DFT results

## non-crystalline InGaZnO₄ formed by cooling at 3 kelvin per picosecond, O atom (of a hydroxyl; neighbours Ga at 1.85 Å (which has 4 O), Ga at 2.14 Å (5 O); H at 0.992 Å; 0.99 Å from the defect) at interstitial H (charge +1; as a hydroxyl; nearest metals Ga at 2.3 Å, Ga at 2.6 Å, In at 2.8 Å, In at 3.1 Å and In at 3.1 Å)
HSE06 on r2SCAN geometries results
remark: such values missed their lab check; a learned potential made the glass; the sign means little, as η is near 1
quadrupole coupling C_Q of ¹⁷O: 5.72 MHz
field-gradient asymmetry η: 0.79